At the r2SCAN + Boltzmann transport level, Ni-terminated δ-Ni2Si(100) with a flat, clean surface (cut with its top layer 0.63 Å above the next (Ni) layer, termination variant 1, primitive surface cell) (remark: this method missed its lab check on pure metals) shows a 1 − p, with p the Fuchs specularity parameter (0 for specular reflection) of 0.565, a resistivity increase due to surface scattering times film thickness, per surface, for thick films, averaged over the direction of current flow of 12.41 μΩ cm nm, a dρ/d(1/t) per surface in the thick-film limit, J ∥ [010] of 11.30 μΩ cm nm, a dρ/d(1/t) per surface in the thick-film limit, J ∥ [001] of 13.56 μΩ cm nm, a diffuse scattering fraction 1 - p before relaxation (0 for specular scattering) of 0.541 and a thickness-normalised excess resistivity Δρ·d for one surface of a thick film, 100% diffuse scattering of 21.97 μΩ cm nm.

At the HSE06-D3(BJ)//r2SCAN+rVV10 level, the reaction O-Hf(C5H5)2Cl* + H2O → O-Hf(C5H5)2(OH)* + HCl (co-reactant's ligand exchange; following O-H* + HfCp2Cl2 → O-Hf(C5H5)2Cl* + HCl; the grafted Hf is bonded to one O of the surface) on α-cristobalite SiO2(101) with 4.9 single silanols per nm² (1.63 nm² cell) (remark: not checked against measurements) shows a precursor-state adsorption energy before reaction (negative = bound) of -0.71 eV, a reaction energy ΔE, separated reactants → separated products of 0.62 eV, a product-complex energy relative to the separated reactants (products adsorbed, not yet desorbed) of 0.43 eV and a desorption energy of the gaseous product of 0.19 eV.

At the RPBE level, germanium at the coincidence-lattice interface of copper (111) with the (0001) face of β-phase Si₃N₄ (areal solute density 1/0.50 nm⁻², commensurate 9:1 surface cells, θ = 0°, ε(Si₃N₄) = -0.3%, -0.3%) (remark: not checked against measurements; an idealized interface, with no sites tried inside the Si3N4) shows an E_seg at the most favorable segregation site, relative to a substitutional site in bulk Cu (negative if bound) of -0.29 eV.

According to optB88-vdW//rev-vdW-DF2, the dissociation of adsorbed HCOO into adsorbed CO₂ and H on F-precovered Rh(111) (11.9 F atoms per nm²) (A = 1.01 nm²) (remark: the same calculation in rev-vdW-DF2 missed its lab check on clean surfaces' barriers; the barrier may be too high, as the path starts above the reactants' lowest state; the saddle is mainly another motion than the bond's breaking) has an Ea from the adsorbed reactant of 1.08 eV and a reverse activation energy relative to the separately adsorbed products of 1.53 eV.

At the ωB97X-D3(BJ) level, the transition state for gas-phase oxidative addition of CH₃OH to Ru(CO)₃ to give RuH(CH₃O)(CO)₃ (singlet reaction channel) shows an absolute value of the imaginary frequency of 1286 cm^-1 and a q_Hirshfeld (first reactant fragment) of 0.16 e.

According to DD-RSH-CAM, interstitial H in γ-InSe (R3m) (remark: a lower state may be missing; this method missed its lab check) has a highest thermodynamically stable charge state of 1 e and a lowest stable charge state of -1 e.

According to r2SCAN+rVV10, SiH3(NMe2) adsorbed on chlorinated rutile TiO2(110), with 2.6 terminal Cl and 2.6 bridging Cl per nm² (undissociated, 0.87 molecules/nm²) (remark: at best metastable, as a reacted form is lower in r2SCAN+rVV10) has a Bader charge on the adsorbate (net, positive for electron loss) of 0.12 e and an adsorption-induced vacuum level shift of -0.74 eV.

At the ωB97M-V//ωB97X-D3(BJ) level, the gas-phase dissociative electron attachment e⁻ + SnMe3(NHtBu) → SnMe3 + NHtBu⁻ (remark: not checked against measurements) shows a thermochemical threshold at 0 K of 2.34 eV.

At the PBEsol on r2SCAN+rVV10 geometries level, a free-standing HfO₂ slab (parent phase: tetragonal P42/nmc, orientation: (101), cation layers: 5) (hkl in the 3.6 × 3.6 × 5.2 Å cell setting, 4 H₂O/45 Å² adsorbed on each face) (remark: not checked against measurements; it may have no barrier to the lower form; some molecules are loosely bound and turn easily; sensitive to the arrangement of H; only metastable) shows an unsigned vacuum potential jump ΔV_vac between opposite faces of 0.21 eV.

According to binary-encounter-Bethe (BEB) theory on Hartree-Fock orbitals with an ωB97M-V threshold, gaseous InCl3(NHMe2) (name: trichloro(dimethylamine)indium) (remark: not checked against measurements) has a total electron-impact ionization cross section Q_ion(100 eV) of 19.8 Å², a total electron-impact ionization cross section Q_ion(200 eV) of 15.8 Å², a total electron-impact ionization cross section Q_ion(500 eV) of 9.40 Å² and a total electron-impact ionization cross section Q_ion(1000 eV) of 5.74 Å².

According to r2SCAN meta-GGA, Zn_Be in wurtzite BeO (P6₃mc, #186) (zero net charge) has a nearest-neighbor Zn–O distance (4 O atoms) of 1.88 Å and a force constant k of the Zn–O stretch (4 nearest O atoms) of 12.2 eV/Å².

According to r2SCAN meta-GGA, Nᵢ in Al₃Ru₂ (I4/mmm, #139) (remark: not checked against measurements) has a ΔEf relative to the most stable N site (Ru-rich limit set by E_f = 0 for a native defect) of 0.00 eV, a ΔEf relative to the most stable N site (Al-rich limit set by E_f = 0 for a native defect) of 0.00 eV and a formation energy above that of the most favorable N site, for chemical potentials at the middle of their allowed range of 0.00 eV.

According to ωB97X-D3(BJ), gaseous GeHBr⁺ (doublet, cation of: bromogermylene) has an energy of zero-point vibrations of 0.179 eV.

According to DFT (PBEsol), Zr_Zn in B4 ZnO (net charge +2 e) has a nearest-neighbor Zr–O distance (3 O atoms) of 1.98 Å, a force constant k of the Zr–O stretch (3 nearest O atoms) of 15.3 eV/Å², a 4th shortest Zr–O interatomic distance of 1.99 Å and a spring constant along the line from zirconium to the 4th closest oxygen atom of 14.3 eV/Å².

At the PBEsol at r2SCAN's lattice level, N_Si in beta-Si₃N₄ (charge -1, C1 symmetry, local vibrational mode: the highest of 2 found about its light atoms, mainly a stretch of N-N) (remark: the defect has a further local mode, which wasn't calculated; may lie within the host's longitudinal optical band) shows a wave number within the harmonic approximation of 1132 cm^-1.

According to LAK on r2SCAN geometries, an In atom (bonded to 5 O; 3.85 Å from the defect) at interstitial H (charge +1; as a hydroxyl; nearest metals Zn at 2.5 Å, In at 2.6 Å, Ga at 3.0 Å, In at 3.0 Å and In at 3.2 Å) in amorphous InGaZnO₄ (remark: such values missed their lab check, which had only other elements; a learned potential made the glass; includes a lasting rearrangement of the glass; the sign means little, as η is near 1) has a ¹¹⁵In nuclear quadrupole coupling constant (C_Q) of 191 MHz.

At the LAK + Boltzmann transport with a constant mean free path level, beta-AlLuB₄ (r2SCAN-relaxed structure, c < a < b) (remark: the same calculation in r2SCAN missed its lab check; so anisotropic that a polycrystal's value can lie far from the mean) shows a 295 K Hall concentration (unsigned, from the mean Hall coefficient) of 3.52 ×10²² cm⁻³ and a Hall-effect mobility at 295 K per nm of carrier mean free path of 0.818 cm²/(V s).

At the PBE0-D3(BJ)//ωB97X-D3(BJ) level, gaseous CoF2Cl (name: chlorodifluorocobalt) (remark: not checked against measurements; a ground state's spin is unsure) shows an AIE of 11.85 eV.

At the PBE0-D3(BJ)//ωB97X-D3(BJ) level, the gas-phase dissociative ionization e⁻ + Mo(allyl)(CO) → Mo(CO)⁺ + allyl + 2 e⁻ (remark: not checked against measurements; a ground state's spin is unsure) shows a thermochemical threshold at 0 K of 9.33 eV.

At the r2SCAN-D4/SMD//B3LYP-D4 level, the aqueous reaction CH3C(O)OOH + Ge(OH)(GeH3)3 → CH3COOH + Ge(OH)(GeH3)2(OGeH3) (undissociated molecules at 1 mol/L in pure water, no explicit solvent) (remark: checked against only a few measurements) shows a reaction Gibbs energy ΔrG at 25 °C of -351.0 kJ/mol.

At the ωB97M-V//ωB97X-D3(BJ) level, the gas-phase dissociative ionization e⁻ + Ru(C2Me2)(CO)4 → Ru(CO)4 + MeC≡CMe⁺ + 2 e⁻ (C2Me2: 2-butyne) (remark: not checked against measurements) shows a thermochemical threshold at 0 K of 10.32 eV.

According to r2SCAN meta-GGA, the C-Cl pair (interstitial C and Cl on Cu's site) in Cu (Fm-3m) (108-site supercell, 2.74 Å apart, sharing no host neighbours, C beside 5 Cu) has a change in relaxation volume upon pair formation of 1.9 Å^3, a largest shift in position of any host atom of 0.31 Å, a Bader charge on C of -0.82 e, a closest C-Cu contact of 1.86 Å, a Bader charge on Cl of -0.60 e and a closest Cl-Cu contact of 2.28 Å.

At the rev-vdW-DF2 level, the reaction BH2Cl* → BHCl* + H* on W(110) (remark: this method missed its lab check) shows an Ea from the adsorbed reactant of 0.47 eV and an Ea,app (from the gas-phase reactant) of -2.40 eV.

According to DFT (PBEsol), the polar Pca2₁ phase of HfO₂ with 18.8 cat.% Sm and compensating vacancies on 4.69% of O sites (fully relaxed (zero stress), one Hf₂₆Sm₆O₆₁ SQS realization, single ferroelectric domain, Voigt axes 1 ∥ long lattice vector and 3 ∥ P counted from fluorite) (remark: not checked against measurements; the polar phase is strongly distorted) has a d33 of -1.6 pm/V, a d31 of 0.0 pm/V, a d32 of -0.4 pm/V, a d15 of 2.7 pm/V, a d24 of 8.5 pm/V and an effective d33,f of a film clamped by its substrate, along c of -1.55 pm/V.